- Ga5As3S3 [Pmm2]: r2SCAN meta-GGA (remark: signs depend on the cell's orientation) piezo coefficient d15 -7.1 pC/N, piezo coefficient d24 -5.3 pC/N, piezo coefficient d31 -1.7 pC/N, piezo coefficient d32 0.6 pC/N, piezo coefficient d33 0.5 pC/N